Computed values

- TaP in I41md, free-standing 1.14 nm thick (001) film, 8 atomic layers, unlike faces with the top one Ta-terminated, with 9 F atoms/nm² adsorbed in an ordered layer on the top face: r2SCAN (remark: not checked against measurements; for the clean film: magnetic here, unlike the bulk, perhaps spuriously) adsorption energy per F atom (against ½ F2, negative if bound, without zero-point energy) -5.11 eV